Calculated properties

compound, space group, case, theory, remark, result
tetragonal RbMg4PAs2, "P4/mmm, #123", -, LDA, -, C33 47.30 GPa; C44 8.98 GPa; ν_VRH 0.253; polycrystalline longitudinal sound velocity 4.296 km/s; polycrystalline transverse sound velocity 2.470 km/s; Debye temperature from elastic constants 283.9 K
monoclinic CdBe2S3, "Cc, #9", -, HSE06, -, calculated electronic band gap 4.00 eV
orthorhombic Hf3Ta3Si4, "Amm2, #38", "+2% [100] uniaxial strain, lateral dimensions fixed", PBEsol, -, density of states N(E) averaged over approximately EF ± 0.2 eV 0.310 states/eV per atom; E_strain 5.064 meV atom⁻¹; uniaxial normal stress (compression negative) 5.073 GPa
rhombohedral PdRuF6, "R-3, #148", -, optPBE-vdW, "doubtful: a missing or small moment may come from starting with too little spin, or none", density of states N(E) averaged over approximately EF ± 0.4 eV 0.787 states/eV per atom; spin polarization around the Fermi energy -11.37 %; largest on-site spin moment 0.940 μ_B